Computed values

r2SCAN meta-GGA gives UPt3 (space group P6_3/mmc, #194) (NSP calculation) a density of 19.44 g/cm³, a cohesive energy of 6.38 eV/atom and a states at Fermi level of 1.701 per eV per atom. Experimentally, UPt3 (DO19 type, P63/mmc) has a density of 19.43 g/cm³ (X-ray density, X-ray diffraction). r2SCAN meta-GGA predicts that Sc7Tl3 (space group Cmmm, #65) has a volume of 23 Å³/atom. r2SCAN meta-GGA gives SrRhGe2 (space group Cmcm, #63) a volume of 21 Å³/atom. r2SCAN meta-GGA predicts that Dy4CoAl (space group F-43m) (remark: 4f moments left out; the magnetic order is undecided) has a net moment of 0.0 μB/atom. r2SCAN meta-GGA gives Mg2Nb2O7 (space group P2_1/c, #14) a bulk modulus of 140 GPa. derived from r²SCAN and from the RPA on formation and cohesion (on r²SCAN's orbitals) gives Ge2Te3 (space group P-31m, #162) an excess of the RPA's formation energy over the functional's of 0.028 eV per atom. HSE06 fit to orders, Monte Carlo predicts that Li8Mn5O10 (space group P1, #1) (transition: Néel) has a Néel temperature by the fit to orders in HSE06 of 49 K. r2SCAN meta-GGA gives a (11-20) slab of LuBi3O6 (space group R-3, #148) an ionization energy of 4.7 eV. r2SCAN meta-GGA gives CsLiSO3·2H2O (space group Cm, #8) a density of 2.79 g/cm³, an energy above competing phases of 45 meV/atom and a cohesive energy of 3.87 eV/atom. r2SCAN meta-GGA predicts that ordered Ge0.125Si0.875 (space group P-43m, #215) has an energy of formation of 0.0 eV/atom. r²SCAN+rVV10 predicts that CuSb2F12 (space group P-1) has a calculated band gap of 1.1 eV. r2SCAN meta-GGA predicts that a (100) slab of Mn2VGa (space group Fm-3m, #225) has a surface energy of 1.8 J/m2. r2SCAN meta-GGA predicts that Sr2Pt3O8 (space group R-3m, #166) (NSP calculation) has an energy of formation of -1.5 eV/atom. the RPA on formation and cohesion (on r²SCAN's orbitals) gives Sr2HgP2 (space group I4/mmm, #139) a formation energy by the RPA of -0.93 eV per atom and a cohesive energy by the RPA of 2.96 eV per atom. r2SCAN meta-GGA gives Ba4Nd2Cu6O13 (space group Pmmm, #47) a density of 6.62 g/cm³, an energy above competing phases of 1 meV/atom and a states at Fermi level of 0.27 per eV per atom. HSE06 hybrid DFT predicts that Cs2TiGe3O9 (space group P6_3/m, #176) has a net moment of 0.0 μB/atom.